## tetragonal lead lanthanum selenide (PbLa$_{2}$Se$_{4}$) [I$\bar{4}$2d]
DD-r2SCANH with spin-orbit coupling results
lowest direct band-to-band transition energy minus band gap in DD-r2SCANH: 0.04 eV

## orthorhombic Tl$_{2}$Ag$_{2}$SiS$_{4}$ [Ibam]
r²SCAN results
pressure coefficient of the mean refractive index: 43.98 10⁻³ per GPa
highest photoelastic stress coefficient: 81.61 per TPa
maximum acousto-optical figure of merit n⁶p²/(ρv³) for longitudinal sound waves: 100.37 10⁻¹⁵ s³/kg
highest value of the Brillouin figure n⁷p²/(ρv): 1941.9 10⁻⁹ m² s/kg